Simulation summary

Within r²SCAN+rVV10, one Ti atom on free-standing monolayer 1T-HfS2 with two S vacancies, one in each face and as close as they can be (where it lands) (remark: this method missed its lab check) is found to have an out-of-plane distance from the centre plane of the sheet of 2.33 Å.